Calculated properties

Formula & Space group & System & Method & Remark & Result \\
\hline
HfTa2Al4 & I4/mmm & - & SevenNet-0 (machine-learned potential) & - & volume per atom 17.8 Å^3/atom \\
Ba2SbNbO6 & C2/m & - & SCAN+rVV10 & doubtful & CBM effective mass 0.49 m0 \\
AlIrMnTa & F-43m & -0.75% uniaxial strain along [111] & optPBE-vdW & - & ΔE vs. the undeformed cell 0.836 meV/atom; uniaxial stress (tension positive) -2.408 GPa \\
ordered La$_2$Se$_{0.75}$S$_{2.25}$ & Pm & - & N12 & - & volume per atom 24.9 Å^3/atom \\